{"formula": "L21 AlPd2Sc", "xc": "DFT (PBEsol)", "resistivity ρ at 300 K [uOhm cm]": 20.7}